* amorphous indium gallium zinc oxide with an atomic ratio of In:Ga:Zn = 1:2:1, Ga atom (bonded to 5 O; to 4 O without the defect; 3.10 Å from the defect) at interstitial H (charge -1; as a hydroxyl; nearest metals In at 2.7 Å, In at 2.9 Å, Ga at 3.1 Å, Ga at 3.2 Å and In at 3.2 Å): r2SCAN (remark: such values missed their lab check; a learned potential made the glass; metals trap two of the electrons, and in HSE06 such forms are almost never as stable as charge +1; includes a lasting rearrangement of the glass) quadrupole coupling C_Q of ⁷¹Ga 19.0 MHz, field-gradient asymmetry η 0.52
* hydroxylated α-Al₂O₃(0001) (15.3 bridging OH/nm²), O atom (in C4H10AlO4; bonded to C and Al; accepting an H bond from O) of the adsorbed product of the step O-AlMe(OiPr)* + O3 → O-Al(OiPr)(OOOMe)* (earlier: AlMe2(OiPr) monomer binds at O-H and loses Me as CH4), coverage 0.73 per nm²: PBEsol ΔSCF on r2SCAN+rVV10 geometries (remark: its lab check passed, but had no case like this; the product may have lower forms) core-level O 1s binding energy (from the vacuum level of the adsorbate-free surface, calibrated to one measured line) 534.89 eV, core-level O 1s binding-energy shift (relative to the substrate's own line) 0.55 eV
* hafnium zirconate (HfZrO₄) (No. 7), Vac(O)–W(Hf) complex, an ordered alloy, in its lowest form at each charge: DD-r2SCAN (remark: the supercell may bias an open shell's anisotropy; not checked against measurements) lowest principal value of the elastic dipole (positive if it expands the crystal) (charge +3, Fermi level at the valence band top) -11.2 eV, middle principal value of the elastic dipole (positive if it expands the crystal) (charge +3, Fermi level at the valence band top) -2.8 eV, highest principal value of the elastic dipole (positive if it expands the crystal) (charge +3, Fermi level at the valence band top) 5.1 eV
* amorphous HfO2 on amorphous InGaZnO4, O atom (bonded to 1 H at 0.98 Å and 2 Ga at 1.86 to 1.90 Å; bonded to the added H; 4.2 Å into the amorphous InGaZnO4 from the interface) at a Ga vacancy with added 2 H (charge +2; spin moment 1 μB; 2.3 Å into the amorphous InGaZnO4 from the interface) in a stack: HSE06 ΔSCF (remark: atoms' shifts narrowly missed their lab check; one small model of the interface; the mean of any spin-split line; includes a wider rearrangement of the stack; atoms move off their sites) core-level O 1s binding-energy shift (relative to the mean line inside the amorphous InGaZnO4 without the defect) 2.11 eV